Computed values

Compound & Symmetry & System & Method & Remark & Result \\
\hline
Al$_2$BiLaO$_6$ & R3 & ε$_{biax}$ = +3% in the (0001) plane, all other strains zero & DFT-LDA & - & elastic strain energy 26.61 meV per atom; average in-plane stress (σ$_{xx}$ + σ$_{yy}$)/2 (tensile > 0) 12.54 GPa \\
In3AlAs2Sb2 & Cmm2 & - & DFT (r2SCAN) & - & calculated E$_g$ 0.29 eV \\
Hg$_3$MgS$_2$Te$_2$ & R3m & ε$_{biax}$ = +2% in the (0001) plane, all other strains zero & B3PW91 & - & calculated E$_g$^dir 0.258 eV \\
ZnCaSi & P6$_3$/mmc & - & hybrid DFT (HSE06) & - & formation energy -0.46 eV atom⁻¹ \\
AlLaCN$_2$O$_2$ & P3m1 & - & DFT (r2SCAN) & - & electron band mass 1.32 mₑ \\
Ga$_4$AlSr & P6/mmm & cell parameters taken from SrMgGa$_4$ & DFT (r2SCAN) & - & c-axis resistivity scaling figure of merit (ρ$_{0λ}$) 25.87 10⁻¹⁶ Ω m² \\
Sc$_4$Te$_3$SeS$_3$ & C2 & - & hybrid DFT (HSE06) & - & calculated E$_g$ 1.65 eV \\
Ga$_4$In$_3$As$_7$ & R3m & - & DFT (PBEsol) & - & polycrystalline shear modulus in the Voigt-Reuss-Hill approximation 33.15 GPa; isotropic Young's modulus in the Voigt–Reuss–Hill (VRH) scheme 84.30 GPa; C$_{11}$ 109.3 GPa; C$_{12}$ 38.90 GPa; C$_{13}$ 33.35 GPa; C$_{33}$ 123.6 GPa \\
In$_2$ScN$_3$ & P$\bar{3}$m1 & biaxial ε$_∥$ = -1%, (0001) plane & DFT (r2SCAN) & - & strain perpendicular to the (0001) plane 0.524 % \\
YCdRbBr$_5$Cl & P1 & -1% uniaxial strain parallel to [001] & TASK & - & calculated E$_g$ 5.04 eV \\
AlGaNP & P3m1 & +3% uniaxial strain parallel to [0001] & DFT (r2SCAN) & - & elastic strain energy 10.20 meV per atom; applied uniaxial stress (σ > 0 for tension) 7.219 GPa \\
Ga$_3$Ru$_2$ & I4/mmm & uniaxial ε_[100] = +1.5%, ε$_⊥$ = 0 & DFT (r2SCAN) & without LO-TO splitting & highest Γ-point phonon frequency 237 cm^-1 \\